Calculated properties

formula	symmetry	case	functional	result
PdCs2S2 (100)	Cmc21, No. 36	3.7 Å thick film	HSE12+SOC	calculated direct gap E_g,dir 2.060 eV
Co4RuZr5	P4/mmm, No. 123	-	PBEsol	atomic volume 16 Å³/atom
SnPbSSe	Cm, No. 8	point defect Te_{Se} (next to 2 Pb and 3 Sn), 1/6 substitution	HSE06	calculated largest gap near E_F 1.210 eV; calculated highest occupied to lowest unoccupied eigenvalue gap 1.210 eV
Ba2S	P4/nmm	neutral N interstitial, 24-atom cell	rev-vdW-DF2	DOS within ~0.4 eV of E_F 0.756 states/eV per atom
Y2BaO4	Fd-3m, No. 227	neutral point defect v_{Ba}, 28-atom supercell, elemental reference states	r2SCAN+D3(BJ)	energy of formation 9.4 eV
NbTa2K3O9	Cmmm, No. 65	substitutional vanadium impurity at the niobium site, 1/4 substitution	r2SCAN+rVV10	calculated largest gap near E_F 1.650 eV; calculated highest occupied to lowest unoccupied eigenvalue gap 1.650 eV
A15 Nb3Si	Pm-3n	Cr substituting for Si, 1 in 8	PBEsol	DOS within ~0.4 eV of E_F 0.949 states/eV per atom
Heusler GaMnCo2	-	point defect Ni_{Ga}, doped with 25% nickel	r2SCAN	DOS within ~0.4 eV of E_F 0.836 states/eV per atom; spin polarisation near the Fermi level -21.47 %; net spin magnetization integrated over the cell 22.23 μB; maximum spin magnetic moment on a single atom 3.150 μB